With r2SCAN+SOC, we obtain for rutile SnO2 [P42/mnm] (+2% biaxial strain in the (110) plane) a strain energy E<sub>s</sub> of 15.57 meV per atom and a ⟨σ<sub>∥</sub>⟩ (tension positive) of 9.892 GPa.

Calculations on NaCoZr<sub>2</sub>F<sub>11</sub> [C2/m] (-2% uniaxial strain along [010]) with PBEsol (remark: doubtful) yield a strain energy E<sub>s</sub> of 2.482 meV per atom.

Calculations on zircon-type ZrSiO<sub>4</sub> (+1.5% biaxial strain in the (001) plane, other dimensions held) with rigid-ion Morse (force field) yield a strain energy E<sub>s</sub> of 9.289 meV per atom and a ⟨σ<sub>∥</sub>⟩ (tension positive) of 8.703 GPa.

Calculations on Ta<sub>5</sub>P<sub>6</sub> [P6<sub>3</sub>/mcm] (+1% uniaxial strain along [11-20]) with PET-OMat-S (machine-learned potential) yield a strain energy E<sub>s</sub> of 0.630 meV per atom and a σ<sub>uniaxial</sub> (tensile > 0) of 1.236 GPa.

Calculations on cubic double perovskite barium magnesium tungstate (-3% uniaxial strain along [001]) with MACE-MPA-0 (machine-learned potential) yield a strain energy E<sub>s</sub> of 5.895 meV per atom and a σ<sub>uniaxial</sub> (tensile > 0) of -4.737 GPa.

Calculations on Pt<sub>7</sub>NiGe<sub>2</sub>Si<sub>6</sub> [Pm] (+1.6% uniaxial strain along [100], other dimensions held) with SevenNet-0 (machine-learned potential) yield a strain energy E<sub>s</sub> of 2.320 meV per atom and a σ<sub>uniaxial</sub> (tensile > 0) of 2.963 GPa.

Calculations on HfTi<sub>6</sub>C<sub>7</sub> [R-3m] (-4.5% biaxial strain in the (0001) plane, other dimensions held) with GFN1-xTB (tight binding) yield a strain energy E<sub>s</sub> of 86.74 meV per atom and a ⟨σ<sub>∥</sub>⟩ (tension positive) of -34.52 GPa.

Calculations on YSc2GaN4 [C2/m] (-3.6% uniaxial strain along [001]) with PBEsol yield a strain energy E<sub>s</sub> of 15.29 meV per atom and a σ<sub>uniaxial</sub> (tensile > 0) of -12.46 GPa.

Calculations on TiVO4 [Cmmm] (-3% uniaxial strain along [010], other dimensions held) with MACE-MPA-0 (machine-learned potential) yield a strain energy E<sub>s</sub> of 11.61 meV per atom and a σ<sub>uniaxial</sub> (tensile > 0) of -12.23 GPa.

Calculations on Sc2O3 [R-3c] (+2% uniaxial strain along [0001]) with PBEsol yield a strain energy E<sub>s</sub> of 2.691 meV per atom and a σ<sub>uniaxial</sub> (tensile > 0) of 3.951 GPa.

With PET-OMat-S (machine-learned potential), we obtain for LaNiSnH<sub>2</sub> [P6<sub>3</sub>/mmc] (+1.5% uniaxial strain along [0001]) a strain energy E<sub>s</sub> of 0.706 meV per atom and a σ<sub>uniaxial</sub> (tensile > 0) of 0.942 GPa.

Calculations on CuCr4VS8 [F-43m] (-1.5% biaxial strain in the (001) plane) with MACE-MPA-0 (machine-learned potential) (remark: not the ground state) yield a strain energy E<sub>s</sub> of 2.681 meV per atom and a ⟨σ<sub>∥</sub>⟩ (tension positive) of -1.619 GPa.

Calculations on In<sub>2</sub>GaAl<sub>3</sub>N<sub>6</sub> [Cm] (+1.5% biaxial strain in the (001) plane, other dimensions held) with PBE yield a strain energy E<sub>s</sub> of 6.267 meV per atom and a ⟨σ<sub>∥</sub>⟩ (tension positive) of 5.332 GPa.

With PET-OMAD-S (machine-learned potential), we obtain for A15 Nb<sub>3</sub>Ga (+3% uniaxial strain along [001], other dimensions held) a strain energy E<sub>s</sub> of 10.18 meV per atom and a σ<sub>uniaxial</sub> (tensile > 0) of 6.154 GPa.

With r²SCAN, we obtain for Hf3NbO8 [P-4m2] (+1.6% biaxial strain in the (110) plane) a strain energy E<sub>s</sub> of 6.479 meV per atom and a ⟨σ<sub>∥</sub>⟩ (tension positive) of 6.079 GPa.

With vdW-DF-C09, we obtain for HfPtS<sub>4</sub> [P2/m] (-1% biaxial strain in the (100) plane) a strain energy E<sub>s</sub> of 1.937 meV per atom and a ⟨σ<sub>∥</sub>⟩ (tension positive) of -1.601 GPa.

Calculations on ordered BaZr<sub>0.5</sub>Ti<sub>0.5</sub>O<sub>3</sub> [P4mm] (+3% biaxial strain in the (001) plane) with rigid-ion Morse (force field) (remark: doubtful) yield a strain energy E<sub>s</sub> of 23.31 meV per atom and a ⟨σ<sub>∥</sub>⟩ (tension positive) of 8.475 GPa.

With CHGNet 0.3.0 (machine-learned potential), we obtain for Li<sub>3</sub>Fe<sub>3</sub>TeO<sub>8</sub> [R-3m] (-0.8% uniaxial strain along [0001]) a strain energy E<sub>s</sub> of 0.161 meV per atom and a σ<sub>uniaxial</sub> (tensile > 0) of -0.629 GPa.

Calculations on ordered AlP<sub>0.5</sub>As<sub>0.5</sub> [P3m1] (+1.5% uniaxial strain along [11-20]) with LDA yield a strain energy E<sub>s</sub> of 1.720 meV per atom and a σ<sub>uniaxial</sub> (tensile > 0) of 1.724 GPa.

Calculations on Ti<sub>7</sub>NiSi<sub>8</sub> [Cm] (-3% biaxial strain in the (001) plane) with PBE yield a strain energy E<sub>s</sub> of 19.38 meV per atom and a ⟨σ<sub>∥</sub>⟩ (tension positive) of -7.172 GPa.

With PBEsol, we obtain for MgGeN2 [P3m1] (-0.8% biaxial strain in the (0001) plane) a strain energy E<sub>s</sub> of 1.643 meV per atom and a ⟨σ<sub>∥</sub>⟩ (tension positive) of -2.624 GPa.

Calculations on titania [P6<sub>2</sub>22] (-1% biaxial strain in the (10-10) plane) with optB88-vdW yield a strain energy E<sub>s</sub> of 1.062 meV per atom and a ⟨σ<sub>∥</sub>⟩ (tension positive) of -0.793 GPa.

With Stillinger-Weber (force field), we obtain for a nanosheet of tungsten telluride (+1.6% uniaxial strain in its plane, at right angles to a shortest lattice vector, other dimensions held) a strain energy E<sub>s</sub> of 2.512 meV per atom and a 2D uniaxial stress σ (positive in tension) of 1.352 N/m.

Calculations on 4H-ZnS [P63mc] (-3% biaxial strain in the (0001) plane) with PET-MAD-S 1.6+D3(BJ) (machine-learned potential) yield a strain energy E<sub>s</sub> of 17.69 meV per atom and a ⟨σ<sub>∥</sub>⟩ (tension positive) of -5.095 GPa.

With MACE-MPA-0 (machine-learned potential), we obtain for CoNi<sub>2</sub>Cu<sub>3</sub> [Pmmm] (-3% uniaxial strain along [010]) a strain energy E<sub>s</sub> of 3.451 meV per atom and a σ<sub>uniaxial</sub> (tensile > 0) of -3.050 GPa.

Calculations on ordered Sn<sub>0.5</sub>Ge<sub>0.5</sub> [R3m] (+3% biaxial strain in the (0001) plane) with PBEsol (remark: doubtful) yield a strain energy E<sub>s</sub> of 14.64 meV per atom.

With PBEsol, we obtain for In<sub>3</sub>P<sub>2</sub>As [Pmm2] (+2% biaxial strain in the (001) plane, other dimensions held) a strain energy E<sub>s</sub> of 8.529 meV per atom and a ⟨σ<sub>∥</sub>⟩ (tension positive) of 2.445 GPa.

Calculations on sodium disilicate [Ccc2] (+1% biaxial strain in the (001) plane) with PBE yield a strain energy E<sub>s</sub> of 1.039 meV per atom and a ⟨σ<sub>∥</sub>⟩ (tension positive) of 1.369 GPa.

Calculations on Ge13Si3 [Cm] (-1.5% uniaxial strain along [010], other dimensions held) with PET-OMAD-S (machine-learned potential) yield a strain energy E<sub>s</sub> of 2.129 meV per atom and a σ<sub>uniaxial</sub> (tensile > 0) of -2.052 GPa.

With SevenNet-0 (machine-learned potential), we obtain for ordered NbAs<sub>0.25</sub>P<sub>0.75</sub> [C2] (+1.5% shear strain between [001] and [010]) a strain energy E<sub>s</sub> of 0.680 meV per atom and a τ of 0.868 GPa.

Calculations on Zr2InS3 [P-3m1] (+0.8% biaxial strain in the (10-10) plane) with PET-OMAD-S (machine-learned potential) yield a strain energy E<sub>s</sub> of 0.635 meV per atom and a ⟨σ<sub>∥</sub>⟩ (tension positive) of 0.574 GPa.

Calculations on NiAu<sub>2</sub>O<sub>4</sub> [I4<sub>1</sub>/a] (-0.5% biaxial strain in the (001) plane) with PBE yield a strain energy E<sub>s</sub> of 0.550 meV per atom and a ⟨σ<sub>∥</sub>⟩ (tension positive) of -1.312 GPa.